First-principles data

crystal & system & theory & remark & log10 of the rate of passage through the TS in s⁻¹ per free site from the gas-phase reactant at 1 Torr and 25 °C & log10 of the rate of passage through the TS in s⁻¹ per free site from the gas-phase reactant at 1 Torr and 250 °C & log10 of the rate of passage through the TS in s⁻¹ per free site from the gas-phase reactant at 1 Torr and 600 °C & log10 of the rate constant in s⁻¹ for reaction from the adsorbed state at 25 °C & log10 of the rate constant in s⁻¹ for reaction from the adsorbed state at 250 °C & log10 of the rate constant in s⁻¹ for reaction from the adsorbed state at 600 °C \\
\hline
hydroxylated α-quartz SiO2(10-10) with 7.6 vicinal silanols nm⁻² & etch step (*O)3Si(OH) + H2O(g) → (*O)2Si(OH)2 + *OH (H2O breaking the Si-O back bond), 1.31 nm² slab model & transition-state theory on rev-vdW-DF2//r2SCAN+rVV10 & r2SCAN+rVV10 missed its lab check on barriers & -21.1 & -11.3 & -6.0 & -19.6 & -5.9 & 1.4 \\